First-principles data

Calculations on a pair made of the F interstitial and Cd substituting for Ga in hexagonal GaN (global-minimum configuration found for each charge state) with hybrid DFT (HSE06) (remark: not checked against measurements) yield a relaxation volume (charge state -1, electron reservoir at the VBM) of 16.5 Å3, a relaxation volume (charge state -1, electron reservoir at the CBM) of 10.4 Å3, a formation energy shift per percent of tensile biaxial (001) strain, q = -1, at EF = EV of -292 meV/%, a rate of change of the formation energy with uniaxial-stress tensile strain along [100], q = -1, Fermi energy at the valence band edge, lowest value over orientations of -109 meV/% and an upper limit over orientations of the formation energy vs. tensile strain slope, uniaxial stress along [100], charge -1, Fermi energy at the valence band edge of -90 meV/%.